DFT results

La2Ag3Pd (Pmm2), on the lattice of La2Ag3Ni by hybrid DFT (HSE06) → computed E$_g$ 0.00 eV
YCsCl2Br2 (R3m) by HSE06@PBE → computed E$_g$ 5.55 eV